First-principles data

r²SCAN+rVV10 gives a w-Al₀.₆₇Sc₀.₃₃N(0001) capacitor (W(110) electrodes, shorted, V = 0) (8 cation planes thick, ordered alloy with zigzag chains of the rarer cation, bcc W strained to fit the film, abrupt single-domain model, polarized from bottom to top, with one N moved from the film's outermost layer into the electrode at the bottom interface, one per 83 Å², neutral cell, planes counted from the interface that the polarization points away from) (remark: not checked against measurements) a defect-induced band shift relative to the Fermi level in cation plane 1 of -0.12 eV, a defect-induced band shift relative to the Fermi level in cation plane 2 of 0.00 eV, a defect-induced band shift relative to the Fermi level in cation plane 3 of 0.09 eV, a defect-induced band shift relative to the Fermi level in cation plane 4 of 0.07 eV, a defect-induced band shift relative to the Fermi level in cation plane 5 of 0.04 eV and a defect-induced band shift relative to the Fermi level in cation plane 6 of 0.03 eV.